Calculated properties

Calculations on an Al atom occupying a Sn lattice site in La2Ga2Sn in P4/mbm (site fraction 1/6) with r²SCAN yield a lattice constant a of 7.465 Å, a lattice constant c of 4.705 Å, a mean distance from the doped site to its 4 nearest neighbours of 2.880 Å and a change in volume per atom of -0.734 %.
Calculations on Hf5CuPb3 in P63/mcm with r²SCAN yield a lattice constant a of 8.662 Å and a lattice constant c of 5.854 Å.
With GGA-PBEsol, we obtain for Fe5Co3 in P4/mmm a lattice constant a of 5.611 Å and a lattice constant c of 2.800 Å.
Calculations on HfZn3Ga3 in R-3m with r²SCAN yield a lattice constant a of 5.503 Å and a lattice constant c of 14.18 Å.
With HSE, we obtain for a Hg atom occupying an Ag lattice site in KAgF4 in I4/mcm (site fraction 1/4) a lattice constant a of 5.985 Å, a lattice constant c of 11.73 Å and a change in volume per atom of 0.896 %.
With r²SCAN+D3(BJ), we obtain for Nb2MoVS8 in P-6m2 a lattice constant a of 3.257 Å and a lattice constant c of 24.37 Å.
With r²SCAN, we obtain for a Li atom occupying a Cu lattice site in HfCuSn in P31m (site fraction 1/9) a lattice constant a of 6.472 Å, a lattice constant c of 4.568 Å, a mean distance from the doped site to its 8 nearest neighbours of 2.718 Å and a change in volume per atom of 0.281 %.
Calculations on Co3Zn2Ge2 in R-3m with r²SCAN yield a lattice constant a of 3.970 Å, a lattice constant c of 19.38 Å, a density of 8.525 g/cm³, a mean distance to the nearest neighbour of 2.397 Å and a shortest distance between two atoms of 2.312 Å.
With r²SCAN, we obtain for Ca substituting for Mg in Mg2Pt3Si in R-3m (1 in 8) a lattice constant a of 5.450 Å, a lattice constant c of 11.38 Å, a mean distance from the doped site to its 16 nearest neighbours of 3.117 Å and a change in volume per atom of 1.567 %.
Calculations on a (110) film of LaCu2SnSb (about 9 Å thick ({100} on the underlying tetragonal axes)) with GGA-PBEsol yield a lattice constant a of 4.429 Å, a lattice constant b of 10.62 Å, a mean distance to the nearest neighbour of 2.677 Å and a height between the outermost atoms of 7.204 Å.
Calculations on I substituting for S in KCuS in Pnma (1 in 8) with HSE yield a lattice constant a of 10.62 Å, a lattice constant b of 5.407 Å, a lattice constant c of 6.591 Å, a mean distance from the doped site to its 2 nearest neighbours of 2.727 Å and a change in volume per atom of 4.038 %.
Calculations on YPSe4 in P-1 with r²SCAN+D3(BJ) yield a lattice constant a of 6.673 Å, a lattice constant b of 6.858 Å and a lattice constant c of 7.131 Å.
Calculations on a Co atom occupying a Cu lattice site in Cu2Cr3TaS8 in P2/m (site fraction 1/4) with r²SCAN (remark: not the ground state) yield a lattice constant a of 5.751 Å, a lattice constant b of 6.919 Å, a lattice constant c of 5.968 Å, a mean distance from the doped site to its 6 nearest neighbours of 2.462 Å and a change in volume per atom of -0.610 %.
Calculations on an Au atom occupying an Ag lattice site in ScAgSn2Se4 in P2/m (site fraction 1/4) with r²SCAN (remark: doubtful: the cells may differ in a second way, such as a distortion that only some of them made, so their differences needn't come from the stated change) yield a lattice constant a of 7.278 Å, a lattice constant b of 4.057 Å, a lattice constant c of 7.321 Å, a mean distance from the doped site to its 6 nearest neighbours of 2.921 Å and a change in volume per atom of 2.510 %.
Calculations on a Bi atom occupying a Pb lattice site (site 2 of 3) in PbCdS2 in Cm (dopant: Bi, 8.33%) with r²SCAN yield a lattice constant a of 21.01 Å, a lattice constant b of 4.027 Å, a lattice constant c of 7.023 Å, a mean distance from the doped site to its 6 nearest neighbours of 2.826 Å and a change in volume per atom of 0.094 %.
With r²SCAN, we obtain for In5AlP5As in Pm a lattice constant a of 7.184 Å, a lattice constant b of 4.145 Å and a lattice constant c of 10.16 Å.
With r²SCAN, we obtain for a Ti atom occupying a Hf lattice site (site 3 of 5) in Hf5ZrC3N3 in P3m1 (site fraction 1/15) a lattice constant a of 3.244 Å, a lattice constant c of 15.87 Å, a mean distance from the doped site to its 6 nearest neighbours of 2.284 Å and a change in volume per atom of -0.915 %.
Calculations on a Sb atom occupying a Sc lattice site in Sc2C in P-3m1 (site fraction 1/18) with r²SCAN yield a lattice constant a of 3.324 Å, a lattice constant c of 5.589 Å, a mean distance from the doped site to its 3 nearest neighbours of 2.574 Å and a change in volume per atom of -1.212 %.
Calculations on a Ga atom occupying a Ge lattice site in LuCo2Ge2 in I4/mmm (site fraction 1/10) with r²SCAN yield a lattice constant a of 3.886 Å, a lattice constant c of 9.968 Å, a mean distance from the doped site to its 5 nearest neighbours of 2.362 Å and a change in volume per atom of 0.189 %.
With r²SCAN, we obtain for Ge substituting for As (site 2 of 2) in Nb4AsP3 in Cm (1 in 4) a lattice constant a of 15.31 Å, a lattice constant b of 3.384 Å, a lattice constant c of 12.00 Å, a mean distance from the doped site to its 6 nearest neighbours of 2.610 Å and a change in volume per atom of 0.069 %.
Calculations on YTi2Rh2 in I4/mmm with r²SCAN yield a lattice constant a of 4.230 Å and a lattice constant c of 10.61 Å.
Calculations on an As atom occupying a Sb lattice site in Cs2TlSb in Imm2 (site fraction 1/9) with r²SCAN yield a lattice constant a of 4.624 Å, a lattice constant b of 6.349 Å, a lattice constant c of 12.38 Å, a mean distance from the doped site to its 2 nearest neighbours of 2.800 Å and a change in volume per atom of -0.975 %.
With HSE, we obtain for MgZn3Se3Te in R3m a lattice constant a of 4.157 Å, a lattice constant c of 40.83 Å, a density of 4.770 g/cm³, a mean distance to the nearest neighbour of 2.498 Å and a shortest distance between two atoms of 2.462 Å.
Calculations on HfZrMoN3 in P-6m2 with r²SCAN yield a lattice constant a of 3.050 Å and a lattice constant c of 16.65 Å.